First-principles data

formula & symmetry & system & method & remark & result \\
\hline
Cu$_8$VNb & Cmmm & - & PET-OMat-S (machine-learned potential) & - & compression modulus 147 GPa \\
Ca2MgAsSb & Cmc21 & at 6 GPa & DFT (r2SCAN) & - & maximum first-shell Sb–neighbour separation r$_{max}$ 3.150 Å; change in cell volume -11.00 % \\
MgBaC$_2$O$_6$ & R$\bar{3}$ & - & hybrid DFT (HSE06) & - & theoretical smallest valence-to-conduction band gap at the same k-point 6.393 eV \\
NaRb$_2$AsCl$_6$ & Fm$\bar{3}$m & - & DFT-PBEsol & - & optical transition energy (median) 7.200 eV \\
TiAg$_3$NaS$_4$ & P$\bar{4}$3m & - & hybrid DFT (HSE06) & - & theoretical smallest valence-to-conduction band gap at the same k-point 2.921 eV \\
Lu$_2$BaSe$_3$ & P$\bar{3}$m1 & - & DFT-PBEsol & - & E$_f$ -1.78 eV/atom \\
NbScSe$_4$ & C2/m & - & optB88-vdW & doubtful: it includes the strain energy of another functional's geometry & E$_f$ -0.96 eV/atom \\
TaSi$_4$C$_5$ & P3m1 & - & PET-OMat-S (machine-learned potential) & doubtful: the cell is unstable against strain in DFT & Voigt–Reuss–Hill shear modulus 126.3 GPa; E$_{VRH}$ 313.3 GPa; elastic stiffness constant C$_{11}$ 417.6 GPa; elastic stiffness constant C$_{12}$ 97.38 GPa; elastic stiffness constant C$_{13}$ 78.63 GPa; elastic stiffness constant C$_{33}$ 466.7 GPa \\